First-principles data

We ran DFT (PBE) on MgSc2O4 [Fd-3m] and found that its mass per unit volume is 3.47 g cm⁻³, its formation energy ΔE_cp relative to the most competing phases is 29 meV per atom and its energy of cohesion is 6.45 eV atom⁻¹.

We ran r2SCAN+rVV10 on Gd2CBr [P63/mmc] and found that its magnetization M is 3.69 μ_B/atom.